| formula | case | method | mean distance from Al to 4 O neighbours (for the defect's Al) [Å] | net spin moment [μB] |
|---|---|---|---|---|
| zinc oxide (ZnO) | defect pair of an aluminum-on-zinc substitution and a silver-on-zinc substitution (Al(Zn)–Ag(Zn)), charge state 0, C1 symmetry | r2SCAN meta-GGA | 1.782 | 0 |
| cubic yttrium oxide | defect pair of a zirconium-on-yttrium substitution and an aluminum-on-yttrium substitution (Zr(Y)–Al(Y)), charge state +2, C1 symmetry | r2SCAN meta-GGA | 1.852 | 1 |